First-principles data

amorphous HfO2 with 6.7 OH per nm², MoCl5 adsorbed on a full inhibitor layer of trimethoxy(propyl)silane (bound by Si(nPr)(OMe)3 + H* → SiC5H13O2* + CH4O; 2.5 per nm²), 1.19 nm² cell | rev-vdW-DF2//r2SCAN+rVV10 (remark: not checked against measurements; one patch of a glass that a learned potential made) | molecular adsorption energy (negative if bound) -0.59 eV
bare W(110), (diisopropylamino)silane adsorbed on a full inhibitor layer of butanethiol (bound by BuSH → C4H9S* + ½ H2; 6.1 per nm²), 1.48 nm² cell, gas at 10 Pa | transition-state theory on rev-vdW-DF2//r2SCAN+rVV10 (remark: not checked against measurements; with estimated vibrations) | log10 of the equilibrium fractional coverage by the intact molecule at 250 °C, ignoring reactions -11.1
bare Ru(0001), bis(ethylcyclopentadienyl)ruthenium adsorbed on a full inhibitor layer of acetone (bound by acetone → C3H5O* + ½ H2; 4.4 per nm²), 1.57 nm² cell | r2SCAN+rVV10 (remark: not checked against measurements) | molecular adsorption energy (negative if bound) -0.81 eV
pristine TiN(100), reaction RuCpEt(CO)2 → Ru(C5H5)(CO)2* + Et* (RuCpEt(CO)2 = dicarbonyl(cyclopentadienyl)(ethyl)ruthenium) at a full inhibitor layer of acetic acid (bound by AcOH → C2H3O2* + ½ H2; 5.6 per nm²), less one molecule per cell,, supercell area of 1.78 nm² | optB88-vdW//r2SCAN+rVV10 (remark: not checked against measurements) | saddle-point energy relative to the isolated reactants 0.38 eV | reaction barrier from the adsorbed state 1.74 eV | increase in TS energy caused by the inhibitor, relative to the uninhibited surface, each at its best site 0.68 eV | adsorbed-product state energy with respect to the isolated reactants -0.44 eV
alpha-cristobalite SiO2(101) with 4.9 surface Si-H sites/nm², (1-ethyl-1,4-cyclohexadiene)(ethylbenzene)ruthenium adsorbed, supercell area of 1.63 nm² | transition-state theory on r2SCAN+rVV10 (remark: not checked against measurements) | Arrhenius activation energy Ea,des for desorption of the intact molecule, T = 250 °C 0.52 eV | log10 of the pre-exponential factor for molecular desorption in s⁻¹ at 250 °C 17.7 | log10 of the rate coefficient for molecular desorption in s⁻¹ at 150 °C 11.5 | log10 of the rate coefficient for molecular desorption in s⁻¹ at 250 °C 12.7
bare (111) face of copper, reaction Ir(MeCp)(chd) → C12H14Ir* + H* (by C-H scission; Ir(MeCp)(chd) = (1,3-cyclohexadiene)(methylcyclopentadienyl)iridium) at a full inhibitor layer of aniline (bound by aniline → C6H6N* + ½ H2; 5.4 per nm²), less one molecule per cell,, supercell area of 1.48 nm² | optB88-vdW//r2SCAN+rVV10 (remark: not checked against measurements) | saddle-point energy relative to the isolated reactants 2.15 eV | reaction barrier from the adsorbed state 2.94 eV | increase in TS energy caused by the inhibitor, relative to the uninhibited surface, each at its best site 1.76 eV | adsorbed-product state energy with respect to the isolated reactants 1.70 eV
bare Mo(110), reaction [C4H11O3Si]H* + MoO2Cl2 → [C4H11O3Si]MoO2Cl* + HCl at a full inhibitor layer of butyltrihydroxysilane (bound by Si(nBu)(OH)3 → SiC4H11O3* + ½ H2; 5.2 per nm²), 1.54 nm² cell | r2SCAN+rVV10 (remark: not checked against measurements; the reference layer relaxed to a lower form) | reaction energy to the fully separated products, referenced to the separated reactants -0.14 eV
bare C54-TiSi2(001), reaction Hf(MeCp)2Me(OMe) → C14H19HfO* + H* (by C-H scission; Hf(MeCp)2Me(OMe) = methoxo(methyl)bis(methylcyclopentadienyl)hafnium), 1.57 nm² cell | r2SCAN+rVV10 (remark: this method missed its lab check on barriers; a lower, reacted state exists; the saddle may be that of another motion; the slab has a lower form) | reaction barrier from the adsorbed state 0.22 eV
non-crystalline RuO2 skin on Ru(0001) carrying 3.8 OH groups per nm² (native oxide of ruthenium, modelled), reaction RuCpEt(CO)2 → Ru(C5H5)(CO)2* + Et* (RuCpEt(CO)2 = dicarbonyl(cyclopentadienyl)(ethyl)ruthenium), supercell area of 1.57 nm² | rev-vdW-DF2//r2SCAN+rVV10 (remark: not checked against measurements; its electronic state is in doubt; one patch of a glass that a learned potential made) | energy of the adsorbed products relative to the separated reactants, with surface annealing -0.17 eV